Computed values

| crystal | case | method | remark | result |
|---|---|---|---|---|
| an isolated pair of neutral Ti and Ru atoms | lowest electronic state found, the interaction energy over the bare nuclei's repulsion | scalar-relativistic r2SCAN | not checked against measurements | Coulomb screening function at an internuclear distance of 0.25 Å 0.179; Coulomb screening function at an internuclear distance of 0.3 Å 0.143; Coulomb screening function at an internuclear distance of 0.35 Å 0.111; Coulomb screening function at an internuclear distance of 0.4 Å 0.0887; Coulomb screening function at an internuclear distance of 0.45 Å 0.0717; Coulomb screening function at an internuclear distance of 0.5 Å 0.0586 |
| neutral Ar atom interacting with a neutral Y atom in vacuum | lowest electronic state found, the interaction energy over the bare nuclei's repulsion | scalar-relativistic r2SCAN | not checked against measurements | Coulomb screening function at an internuclear distance of 0.6 Å 0.0448; Coulomb screening function at an internuclear distance of 0.7 Å 0.0329; Coulomb screening function at an internuclear distance of 0.8 Å 0.0246; Coulomb screening function at an internuclear distance of 0.9 Å 0.0183; Coulomb screening function at an internuclear distance of 1 Å 0.0135; Coulomb screening function at an internuclear distance of 1.1 Å 0.0101 |
| an isolated pair of neutral Re and Pt atoms | lowest electronic state found, the interaction energy over the bare nuclei's repulsion | scalar-relativistic r2SCAN | not checked against measurements | Coulomb screening function at an internuclear distance of 1 Å 0.00360 |
| neutral Ge atom interacting with a neutral Re atom in vacuum | lowest electronic state found, the interaction energy over the bare nuclei's repulsion | scalar-relativistic r2SCAN | not checked against measurements | Coulomb screening function at an internuclear distance of 0.8 Å 0.0110; Coulomb screening function at an internuclear distance of 0.9 Å 0.00751 |
| neutral In atom interacting with a neutral Lu atom in vacuum | lowest electronic state found, the interaction energy over the bare nuclei's repulsion | scalar-relativistic r2SCAN | not checked against measurements | Coulomb screening function at an internuclear distance of 1.5 Å 0.000994; Coulomb screening function at an internuclear distance of 1.6 Å 0.000718; Coulomb screening function at an internuclear distance of 1.8 Å 0.000369; Coulomb screening function at an internuclear distance of 2 Å 0.000166; Coulomb screening function at an internuclear distance of 2.2 Å 4.46e-05; Coulomb screening function at an internuclear distance of 2.4 Å -2.84e-05 |
| neutral Rh atom interacting with a neutral Os atom in vacuum | lowest electronic state found, the interaction energy over the bare nuclei's repulsion | scalar-relativistic r2SCAN | not checked against measurements; lacks spin-orbit coupling, which matters here | Coulomb screening function at an internuclear distance of 1.8 Å 1.01e-06; Coulomb screening function at an internuclear distance of 2 Å -0.000121; Coulomb screening function at an internuclear distance of 2.2 Å -0.000159 |
| neutral Rh atom interacting with a neutral La atom in vacuum | lowest electronic state found, the interaction energy over the bare nuclei's repulsion | scalar-relativistic r2SCAN | not checked against measurements; r2SCAN's free La atom has a configuration that isn't the lowest in CCSD(T) | Coulomb screening function at an internuclear distance of 1.8 Å -0.000144; Coulomb screening function at an internuclear distance of 2 Å -0.000310 |
| neutral Mn atom interacting with a neutral Kr atom in vacuum | lowest electronic state found, the interaction energy over the bare nuclei's repulsion | scalar-relativistic r2SCAN | not checked against measurements | Coulomb screening function at an internuclear distance of 1.2 Å 0.00472; Coulomb screening function at an internuclear distance of 1.3 Å 0.00344; Coulomb screening function at an internuclear distance of 1.4 Å 0.00252; Coulomb screening function at an internuclear distance of 1.5 Å 0.00187; Coulomb screening function at an internuclear distance of 1.6 Å 0.00140; Coulomb screening function at an internuclear distance of 1.8 Å 0.000750 |
| neutral Ga atom interacting with a neutral Br atom in vacuum | lowest electronic state found, the interaction energy over the bare nuclei's repulsion | scalar-relativistic r2SCAN | not checked against measurements | Coulomb screening function at an internuclear distance of 0.25 Å 0.176; Coulomb screening function at an internuclear distance of 0.3 Å 0.138; Coulomb screening function at an internuclear distance of 0.35 Å 0.106; Coulomb screening function at an internuclear distance of 0.4 Å 0.0845; Coulomb screening function at an internuclear distance of 0.45 Å 0.0683; Coulomb screening function at an internuclear distance of 0.5 Å 0.0552 |
| neutral Rb atom interacting with a neutral Mo atom in vacuum | lowest electronic state found, the interaction energy over the bare nuclei's repulsion | scalar-relativistic r2SCAN | not checked against measurements | Coulomb screening function at an internuclear distance of 2.4 Å 0.000115; Coulomb screening function at an internuclear distance of 2.6 Å 4.85e-05; Coulomb screening function at an internuclear distance of 2.8 Å 8.53e-07; Coulomb screening function at an internuclear distance of 3 Å -3.32e-05 |
| neutral Ti atom interacting with a neutral Kr atom in vacuum | lowest electronic state found, the interaction energy over the bare nuclei's repulsion | scalar-relativistic r2SCAN | not checked against measurements | Coulomb screening function at an internuclear distance of 0.25 Å 0.186; Coulomb screening function at an internuclear distance of 0.3 Å 0.146; Coulomb screening function at an internuclear distance of 0.35 Å 0.118; Coulomb screening function at an internuclear distance of 0.4 Å 0.0936; Coulomb screening function at an internuclear distance of 0.45 Å 0.0740; Coulomb screening function at an internuclear distance of 0.5 Å 0.0596 |
| neutral P atom interacting with a neutral Br atom in vacuum | lowest electronic state found, the interaction energy over the bare nuclei's repulsion | scalar-relativistic r2SCAN | not checked against measurements | Coulomb screening function at an internuclear distance of 0.2 Å 0.261; Coulomb screening function at an internuclear distance of 0.25 Å 0.202; Coulomb screening function at an internuclear distance of 0.3 Å 0.157; Coulomb screening function at an internuclear distance of 0.35 Å 0.125; Coulomb screening function at an internuclear distance of 0.4 Å 0.102; Coulomb screening function at an internuclear distance of 0.45 Å 0.0849 |
| neutral Ti atom interacting with a neutral Ir atom in vacuum | lowest electronic state found, the interaction energy over the bare nuclei's repulsion | scalar-relativistic r2SCAN | not checked against measurements; r2SCAN's free Ti atom has a configuration that isn't the lowest in CCSD(T); lacks spin-orbit coupling, which matters here | Coulomb screening function at an internuclear distance of 1 Å 0.00541; Coulomb screening function at an internuclear distance of 1.1 Å 0.00349; Coulomb screening function at an internuclear distance of 1.2 Å 0.00216; Coulomb screening function at an internuclear distance of 1.3 Å 0.00125; Coulomb screening function at an internuclear distance of 1.4 Å 0.000625; Coulomb screening function at an internuclear distance of 1.5 Å 0.000207 |
| neutral Ta atom interacting with a neutral Pt atom in vacuum | lowest electronic state found, the interaction energy over the bare nuclei's repulsion | scalar-relativistic r2SCAN | not checked against measurements | Coulomb screening function at an internuclear distance of 1 Å 0.00352 |
| neutral Ne atom interacting with a neutral Mn atom in vacuum | lowest electronic state found, the interaction energy over the bare nuclei's repulsion | scalar-relativistic r2SCAN | not checked against measurements | Coulomb screening function at an internuclear distance of 1.5 Å 0.00211; Coulomb screening function at an internuclear distance of 1.6 Å 0.00147; Coulomb screening function at an internuclear distance of 1.8 Å 0.000779; Coulomb screening function at an internuclear distance of 2 Å 0.000463; Coulomb screening function at an internuclear distance of 2.2 Å 0.000302; Coulomb screening function at an internuclear distance of 2.4 Å 0.000206 |
| an isolated pair of neutral Sc and Y atoms | lowest electronic state found, the interaction energy over the bare nuclei's repulsion | scalar-relativistic r2SCAN | not checked against measurements | Coulomb screening function at an internuclear distance of 2 Å 9.32e-05; Coulomb screening function at an internuclear distance of 2.2 Å -9.63e-05; Coulomb screening function at an internuclear distance of 2.4 Å -0.000195 |
| neutral Ne atom interacting with a neutral V atom in vacuum | lowest electronic state found, the interaction energy over the bare nuclei's repulsion | scalar-relativistic r2SCAN | not checked against measurements; r2SCAN's free V atom has a configuration that isn't the lowest in CCSD(T) | Coulomb screening function at an internuclear distance of 1.3 Å 0.00488; Coulomb screening function at an internuclear distance of 1.4 Å 0.00327; Coulomb screening function at an internuclear distance of 1.5 Å 0.00216; Coulomb screening function at an internuclear distance of 1.6 Å 0.00141; Coulomb screening function at an internuclear distance of 1.8 Å 0.000598; Coulomb screening function at an internuclear distance of 2 Å 0.000260 |
| neutral Rh atom interacting with a neutral Pd atom in vacuum | lowest electronic state found, the interaction energy over the bare nuclei's repulsion | scalar-relativistic r2SCAN | not checked against measurements | Coulomb screening function at an internuclear distance of 1.4 Å 0.00142; Coulomb screening function at an internuclear distance of 1.5 Å 0.000911; Coulomb screening function at an internuclear distance of 1.6 Å 0.000558; Coulomb screening function at an internuclear distance of 1.8 Å 0.000136; Coulomb screening function at an internuclear distance of 2 Å -5.13e-05; Coulomb screening function at an internuclear distance of 2.2 Å -0.000119 |
| an isolated pair of neutral Fe and Tl atoms | lowest electronic state found, the interaction energy over the bare nuclei's repulsion | scalar-relativistic r2SCAN | not checked against measurements | Coulomb screening function at an internuclear distance of 0.35 Å 0.0872; Coulomb screening function at an internuclear distance of 0.4 Å 0.0679; Coulomb screening function at an internuclear distance of 0.45 Å 0.0539; Coulomb screening function at an internuclear distance of 0.5 Å 0.0433; Coulomb screening function at an internuclear distance of 0.6 Å 0.0280; Coulomb screening function at an internuclear distance of 0.7 Å 0.0181 |
| neutral Se atom interacting with a neutral Tl atom in vacuum | lowest electronic state found, the interaction energy over the bare nuclei's repulsion | scalar-relativistic r2SCAN | not checked against measurements; lacks spin-orbit coupling, which matters here | Coulomb screening function at an internuclear distance of 1.1 Å 0.00406; Coulomb screening function at an internuclear distance of 1.2 Å 0.00281; Coulomb screening function at an internuclear distance of 1.3 Å 0.00195; Coulomb screening function at an internuclear distance of 1.4 Å 0.00134; Coulomb screening function at an internuclear distance of 1.5 Å 0.000902; Coulomb screening function at an internuclear distance of 1.6 Å 0.000584 |
| neutral As atom interacting with a neutral Pd atom in vacuum | lowest electronic state found, the interaction energy over the bare nuclei's repulsion | scalar-relativistic r2SCAN | not checked against measurements | Coulomb screening function at an internuclear distance of 1.3 Å 0.00227; Coulomb screening function at an internuclear distance of 1.4 Å 0.00145; Coulomb screening function at an internuclear distance of 1.5 Å 0.000891; Coulomb screening function at an internuclear distance of 1.6 Å 0.000497; Coulomb screening function at an internuclear distance of 1.8 Å 4.05e-05; Coulomb screening function at an internuclear distance of 2 Å -0.000158 |
| neutral Xe atom interacting with a neutral Au atom in vacuum | lowest electronic state found, the interaction energy over the bare nuclei's repulsion | scalar-relativistic r2SCAN | not checked against measurements | Coulomb screening function at an internuclear distance of 0.4 Å 0.0587; Coulomb screening function at an internuclear distance of 0.45 Å 0.0462; Coulomb screening function at an internuclear distance of 0.5 Å 0.0372; Coulomb screening function at an internuclear distance of 0.6 Å 0.0250; Coulomb screening function at an internuclear distance of 0.7 Å 0.0169; Coulomb screening function at an internuclear distance of 0.8 Å 0.0117 |
| neutral H atom interacting with a neutral Pt atom in vacuum | lowest electronic state found, the interaction energy over the bare nuclei's repulsion | scalar-relativistic r2SCAN | not checked against measurements | Coulomb screening function at an internuclear distance of 0.3 Å 0.138; Coulomb screening function at an internuclear distance of 0.35 Å 0.111; Coulomb screening function at an internuclear distance of 0.4 Å 0.0897 |
| neutral Ni atom interacting with a neutral Sb atom in vacuum | lowest electronic state found, the interaction energy over the bare nuclei's repulsion | scalar-relativistic r2SCAN | not checked against measurements | Coulomb screening function at an internuclear distance of 0.3 Å 0.129; Coulomb screening function at an internuclear distance of 0.35 Å 0.101; Coulomb screening function at an internuclear distance of 0.4 Å 0.0810; Coulomb screening function at an internuclear distance of 0.45 Å 0.0655; Coulomb screening function at an internuclear distance of 0.5 Å 0.0520; Coulomb screening function at an internuclear distance of 0.6 Å 0.0332 |
| an isolated pair of neutral As and Bi atoms | lowest electronic state found, the interaction energy over the bare nuclei's repulsion | scalar-relativistic r2SCAN | not checked against measurements; lacks spin-orbit coupling, which matters here | Coulomb screening function at an internuclear distance of 1.8 Å 0.000204; Coulomb screening function at an internuclear distance of 2 Å -2.98e-05; Coulomb screening function at an internuclear distance of 2.2 Å -0.000138 |
| neutral He atom interacting with a neutral Bi atom in vacuum | lowest electronic state found, the interaction energy over the bare nuclei's repulsion | scalar-relativistic r2SCAN | not checked against measurements; lacks spin-orbit coupling, which matters here | Coulomb screening function at an internuclear distance of 0.6 Å 0.0443; Coulomb screening function at an internuclear distance of 0.7 Å 0.0322; Coulomb screening function at an internuclear distance of 0.8 Å 0.0235; Coulomb screening function at an internuclear distance of 0.9 Å 0.0171; Coulomb screening function at an internuclear distance of 1 Å 0.0124; Coulomb screening function at an internuclear distance of 1.1 Å 0.00904 |
| neutral Sb atom interacting with a neutral Re atom in vacuum | lowest electronic state found, the interaction energy over the bare nuclei's repulsion | scalar-relativistic r2SCAN | not checked against measurements | Coulomb screening function at an internuclear distance of 0.4 Å 0.0606; Coulomb screening function at an internuclear distance of 0.45 Å 0.0472; Coulomb screening function at an internuclear distance of 0.5 Å 0.0374; Coulomb screening function at an internuclear distance of 0.6 Å 0.0246; Coulomb screening function at an internuclear distance of 0.7 Å 0.0164; Coulomb screening function at an internuclear distance of 0.8 Å 0.0111 |
| neutral Cr atom interacting with a neutral Nb atom in vacuum | lowest electronic state found, the interaction energy over the bare nuclei's repulsion | scalar-relativistic r2SCAN | not checked against measurements | Coulomb screening function at an internuclear distance of 2 Å -0.000230 |
| neutral Co atom interacting with a neutral Rh atom in vacuum | lowest electronic state found, the interaction energy over the bare nuclei's repulsion | scalar-relativistic r2SCAN | not checked against measurements | Coulomb screening function at an internuclear distance of 0.3 Å 0.134; Coulomb screening function at an internuclear distance of 0.35 Å 0.105; Coulomb screening function at an internuclear distance of 0.4 Å 0.0831; Coulomb screening function at an internuclear distance of 0.45 Å 0.0668; Coulomb screening function at an internuclear distance of 0.5 Å 0.0545; Coulomb screening function at an internuclear distance of 0.6 Å 0.0348 |
| neutral Ru atom interacting with a neutral Os atom in vacuum | lowest electronic state found, the interaction energy over the bare nuclei's repulsion | scalar-relativistic r2SCAN | not checked against measurements | Coulomb screening function at an internuclear distance of 0.4 Å 0.0630; Coulomb screening function at an internuclear distance of 0.45 Å 0.0492; Coulomb screening function at an internuclear distance of 0.5 Å 0.0386; Coulomb screening function at an internuclear distance of 0.6 Å 0.0249; Coulomb screening function at an internuclear distance of 0.7 Å 0.0167; Coulomb screening function at an internuclear distance of 0.8 Å 0.0111 |
| an isolated pair of neutral Se and Kr atoms | lowest electronic state found, the interaction energy over the bare nuclei's repulsion | scalar-relativistic r2SCAN | not checked against measurements | Coulomb screening function at an internuclear distance of 3.5 Å -9.43e-07 |
| neutral H atom interacting with a neutral In atom in vacuum | lowest electronic state found, the interaction energy over the bare nuclei's repulsion | scalar-relativistic r2SCAN | not checked against measurements | Coulomb screening function at an internuclear distance of 0.6 Å 0.0548; Coulomb screening function at an internuclear distance of 0.7 Å 0.0384; Coulomb screening function at an internuclear distance of 0.8 Å 0.0272; Coulomb screening function at an internuclear distance of 0.9 Å 0.0186; Coulomb screening function at an internuclear distance of 1 Å 0.0121; Coulomb screening function at an internuclear distance of 1.1 Å 0.00694 |